Simulation summary

- Gd6CoCl10 (space group P-1): r2SCAN+rVV10 number of electrons in occupied 5d states per Gd atom 1.8, occupied Gd 5d band centre relative to the VBM -3.37 eV, number of electrons in occupied 4f states per Gd atom 7.1, occupied Gd 4f band centre relative to the VBM -6.05 eV, number of electrons in occupied 3d states per Co atom 7.7, occupied Co 3d band centre relative to the VBM -2.28 eV
- Ba₁₂Sr₆Ca intermetallic (space group R-3, no. 148): r²SCAN number of electrons in occupied 5p states per Ba atom 6.0, occupied Ba 5p band centre relative to E_F -14.81 eV
- La3Mg4Ge4 (space group Immm): r²SCAN number of electrons in occupied 4p states per Ge atom 3.6, occupied Ge 4p band centre relative to E_F -2.38 eV
- C₅H₁₃ClN₂O₂ (space group P2₁, no. 4): r2SCAN+rVV10 number of electrons in occupied 2p states per C atom 2.7, occupied C 2p band centre relative to the VBM -4.52 eV, number of electrons in occupied 1s states per H atom 0.6, occupied H 1s band centre relative to the VBM -5.38 eV, number of electrons in occupied 2p states per O atom 4.7, occupied O 2p band centre relative to the VBM -2.37 eV
- full-Heusler Ru₂TiGa: r²SCAN number of electrons in occupied 4p states per Ga atom 2.3, occupied Ga 4p band centre relative to E_F -3.19 eV
- InAlSe₃ (indium aluminum selenide) (space group Cmc2₁, no. 36): r2SCAN+rVV10 number of electrons in occupied 5s states per In atom 1.0, occupied In 5s band centre relative to the VBM -5.55 eV, number of electrons in occupied 5p states per In atom 1.6, number of electrons in occupied 3p states per Al atom 1.6, number of electrons in occupied 4p states per Se atom 4.6, occupied Se 4p band centre relative to the VBM -2.02 eV
- Y₄Mg₅Ag intermetallic (space group C2/m, no. 12): r²SCAN number of electrons in occupied 4d states per Y atom 2.5, occupied Y 4d band centre relative to E_F -1.23 eV, number of electrons in occupied 4d states per Ag atom 9.8, occupied Ag 4d band centre relative to E_F -4.99 eV
- K₂TlNi₃F₁₂ (potassium thallium nickel fluoride) (space group R-3m, no. 166): r2SCAN+U number of electrons in occupied 3p states per K atom 6.0, occupied K 3p band centre relative to E_F -11.67 eV, number of electrons in occupied 6s states per Tl atom 0.7, occupied Tl 6s band centre relative to E_F -6.12 eV, number of electrons in occupied 6p states per Tl atom 0.5, occupied Tl 6p band centre relative to E_F -4.05 eV
- C14H17BF2N4 (space group P-1): r2SCAN+rVV10 number of electrons in occupied 2p states per N atom 3.2, occupied N 2p band centre relative to the VBM -5.87 eV, number of electrons in occupied 2p states per F atom 5.5, occupied F 2p band centre relative to the VBM -6.08 eV
- LaF3 (space group Pnma): r²SCAN number of electrons in occupied 5d states per La atom 0.9, occupied La 5d band centre relative to the VBM -1.96 eV, number of electrons in occupied 4f states per La atom 0.2, occupied La 4f band centre relative to the VBM -1.24 eV, number of electrons in occupied 2p states per F atom 5.5, occupied F 2p band centre relative to the VBM -1.15 eV
- K3NaSe4 (space group Immm): r2SCAN+rVV10 number of electrons in occupied 3p states per K atom 6.0, occupied K 3p band centre relative to the VBM -13.83 eV, number of electrons in occupied 4p states per Se atom 4.8, occupied Se 4p band centre relative to the VBM -2.12 eV
- BiP₂O₇ (space group P2₁/c, no. 14): r²SCAN number of electrons in occupied 6s states per Bi atom 1.6, occupied Bi 6s band centre relative to E_F -8.50 eV, number of electrons in occupied 6p states per Bi atom 1.1, occupied Bi 6p band centre relative to E_F -5.82 eV, number of electrons in occupied 3p states per P atom 1.1, occupied P 3p band centre relative to E_F -5.90 eV
- NaTlW₂O₈ (sodium thallium tungsten oxide) (space group P2/c, no. 13): r²SCAN number of electrons in occupied 2p states per O atom 4.8, occupied O 2p band centre relative to the VBM -2.18 eV
- monoclinic copper(II) niobate: r²SCAN number of electrons in occupied 3d states per Cu atom 9.2, occupied Cu 3d band centre relative to the VBM -2.03 eV, number of electrons in occupied 4d states per Nb atom 2.5, occupied Nb 4d band centre relative to the VBM -4.44 eV, number of electrons in occupied 2p states per O atom 4.9, occupied O 2p band centre relative to the VBM -3.32 eV
- MgBe₂N₂ (magnesium beryllium nitride) (space group P-3m1, no. 164): r²SCAN number of electrons in occupied 2p states per N atom 4.5, occupied N 2p band centre relative to the VBM -3.05 eV
- Na₄La₃CeSe₈ (sodium lanthanum cerium selenide) (space group R-3m, no. 166): r2SCAN+rVV10 number of electrons in occupied 5d states per La atom 1.8, number of electrons in occupied 4f states per La atom 0.2, occupied La 4f band centre relative to the VBM -2.11 eV, number of electrons in occupied 5d states per Ce atom 1.7, number of electrons in occupied 4f states per Ce atom 1.2, occupied Ce 4f band centre relative to the VBM -0.23 eV